Within DFT-r2SCAN, TiSi2 (No. 70) (C54-type cell with c > a > b, one-dimensional strain along the normal to (010), lateral dimensions kept constant) (remark: past the first instability in r2SCAN) is found to have a lowest phonon frequency (over a small supercell's wavevectors without the translations, negative if imaginary, at 18% tensile strain) of -2.17 THz.
Within DFT-r2SCAN, GeTe (No. 160) (polar rhombohedral structure, shear along [-1101] on (11-20), other stresses fully relaxed) (remark: the structure may change to another form before the highest stress) is found to have a lowest phonon frequency (over a small supercell's wavevectors without the translations, negative if imaginary, at 10.5% shear strain) of 0.88 THz.
Within DFT-r2SCAN, Ru (No. 225) (compression ∥ [111], all other σij = 0) (remark: past the first instability in r2SCAN) is found to have a lowest phonon frequency (over a small supercell's wavevectors without the translations, negative if imaginary, at 6% compressive strain) of -1.57 THz, a lowest phonon frequency (over a small supercell's wavevectors without the translations, negative if imaginary, at 8% compressive strain) of -3.40 THz and a lowest phonon frequency (over a small supercell's wavevectors without the translations, negative if imaginary, at 14% compressive strain) of -7.69 THz.
Within DFT-r2SCAN, TaAl3 (I4/mmm) (D022 structure, in uniaxial strain normal to (100), lateral lattice held) (remark: past the first instability in r2SCAN) is found to have a lowest phonon frequency (over a small supercell's wavevectors without the translations, negative if imaginary, at 18% tensile strain) of -1.50 THz and a lowest phonon frequency (over a small supercell's wavevectors without the translations, negative if imaginary, at 21% tensile strain) of -2.10 THz.
Within DFT-r2SCAN, PtAl2 (No. 225) (fluorite structure, (110)[1-10] shear, other stress components relaxed) is found to have a lowest phonon frequency (over a small supercell's wavevectors without the translations, negative if imaginary, at 10.5% shear strain) of 1.59 THz.
TiO2 (No. 141) (anatase-type lattice, resolved shear along [100] on the (010) plane, with the other five stress components relaxed) was studied in DFT-r2SCAN (remark: past the first instability in r2SCAN), where its lowest phonon frequency (over a small supercell's wavevectors without the translations, negative if imaginary, at 17.5% shear strain) equals -0.59 THz, its lowest phonon frequency (over a small supercell's wavevectors without the translations, negative if imaginary, at 21% shear strain) equals -2.52 THz and its lowest phonon frequency (over a small supercell's wavevectors without the translations, negative if imaginary, at 35% shear strain) equals -5.49 THz.
ZnO (No. 186) (WZ, isotropic in-plane tensile strain in (10-10), out-of-plane σzz = 0) was studied in DFT-r2SCAN (remark: past the first instability in r2SCAN), where its lowest phonon frequency (over a small supercell's wavevectors without the translations, negative if imaginary, at 14% biaxial strain) equals 1.84 THz.
CuBe (Pm-3m) (in tension along [111], other stresses relaxed) was studied in DFT-r2SCAN, where its lowest phonon frequency (over a small supercell's wavevectors without the translations, negative if imaginary, at 7.5% tensile strain) equals 2.55 THz and its lowest phonon frequency (over a small supercell's wavevectors without the translations, negative if imaginary, at 10% tensile strain) equals 1.59 THz.
RhAl (No. 221) ([100] tensile deformation with full transverse and shear relaxation) was studied in DFT-r2SCAN (remark: past the first instability in r2SCAN), where its lowest phonon frequency (over a small supercell's wavevectors without the translations, negative if imaginary, at 27.5% tensile strain) equals -0.99 THz, its lowest phonon frequency (over a small supercell's wavevectors without the translations, negative if imaginary, at 30% tensile strain) equals -1.91 THz and its lowest phonon frequency (over a small supercell's wavevectors without the translations, negative if imaginary, at 47.5% tensile strain) equals -4.30 THz.
Within DFT-r2SCAN, NiSi2 (No. 225) (fluorite structure, (111)[11-2] shear, other stress components relaxed) is found to have a lowest phonon frequency (over a small supercell's wavevectors without the translations, negative if imaginary, at 23.8% shear strain) of 2.69 THz.
Within DFT-r2SCAN, InAs (No. 216) (triaxial tension, σ1 = σ2 = σ3) is found to have a lowest phonon frequency (over a small supercell's wavevectors without the translations, negative if imaginary, at 12% mean linear strain) of 1.51 THz.
Within DFT-r2SCAN, ZrO2 (Pca21) (polar orthorhombic structure, axes b < c < a, in shear on (001) along [010], other stresses relaxed) is found to have a lowest phonon frequency (of the zone-centre optical modes, negative if imaginary, at 9.6% shear strain) of 1.66 THz.
Co (No. 194) (relaxed [0001] tensile loading at a fixed hydrostatic pressure of 8 GPa, with the pressurized crystal as the stress and strain reference) was studied in DFT-PBEsol (remark: past the first instability in PBEsol), where its lowest phonon frequency (over a small supercell's wavevectors without the translations, negative if imaginary, at 12.5% tensile strain) equals -1.73 THz and its lowest phonon frequency (over a small supercell's wavevectors without the translations, negative if imaginary, at 20% tensile strain) equals -4.00 THz.
Within DFT-r2SCAN, BaSnO3 (No. 221) (cubic perovskite, [100] uniaxial-stress tensile loading, transverse and shear stresses relaxed) is found to have a lowest phonon frequency (over a small supercell's wavevectors without the translations, negative if imaginary, at 5% tensile strain) of -0.26 THz.
Within DFT-r2SCAN, CdSe (No. 186) (wurtzite-type, stretched along [0001] with transverse and shear stresses relaxed to zero) is found to have a lowest phonon frequency (over a small supercell's wavevectors without the translations, negative if imaginary, at 15% tensile strain) of 0.92 THz.
TaSi2 (No. 180) (C40 phase, under uniaxial tensile stress along [0001]) was studied in DFT-r2SCAN, where its lowest phonon frequency (over a small supercell's wavevectors without the translations, negative if imaginary, at 10% tensile strain) equals 2.85 THz and its lowest phonon frequency (over a small supercell's wavevectors without the translations, negative if imaginary, at 15% tensile strain) equals 1.69 THz.
BaZrO3 (No. 221) (cubic perovskite, [111] uniaxial-stress tensile loading, transverse and shear stresses relaxed) was studied in DFT-r2SCAN, where its lowest phonon frequency (over a small supercell's wavevectors without the translations, negative if imaginary, at 5% tensile strain) equals 1.66 THz.
Within DFT-r2SCAN, Si (No. 194) (hexagonal-diamond structure, in tension along [2-1-10], other stresses relaxed) is found to have a lowest phonon frequency (over a small supercell's wavevectors without the translations, negative if imaginary, at 20% tensile strain) of 2.40 THz.
Within r2SCAN+rVV10, WS2 (No. 194) (2H, uniaxial tensile stress along [0001]) is found to have a lowest phonon frequency (over a small supercell's wavevectors without the translations, negative if imaginary, at 7.5% tensile strain) of 0.41 THz.
Within DFT-r2SCAN, WSi2 (No. 139) (C11b phase, under uniaxial tensile stress along [111]) (remark: past the first instability in r2SCAN) is found to have a lowest phonon frequency (over a small supercell's wavevectors without the translations, negative if imaginary, at 12.5% tensile strain) of -1.46 THz and a lowest phonon frequency (over a small supercell's wavevectors without the translations, negative if imaginary, at 15% tensile strain) of -2.23 THz.